{"compound": "tetragonal YTaFe₂", "space_group": "P4/mmm", "method": "r2SCAN", "V/N [Å³ per atom]": 17.7}